Calculated properties

* tetragonal Ti2Si (I4/mcm, tetragonal): DFT-r2SCAN volume per atom 15 A^3/atom
* trigonal CaCd2Sb2(10-11) on a tetragonal ZrGeO4(103) substrate: r2SCAN+rVV10 interface separation energy 1.67 J/m2, shortest interatomic distance across the interface 2.18 Å, interface dipole Δ -1.79 eV
* Pa-3 RuSe2(100) on Fm-3m NiO(100): r2SCAN+rVV10 interface separation energy 0.907 J/m2, shortest interatomic distance across the interface 2.44 Å, interface dipole Δ 0.0577 eV
* cubic AlAs(100) on a tetragonal LaOCl(001) substrate: r2SCAN+rVV10 interface separation energy 0.685 J/m2, shortest interatomic distance across the interface 2.53 Å, interface dipole Δ 1.12 eV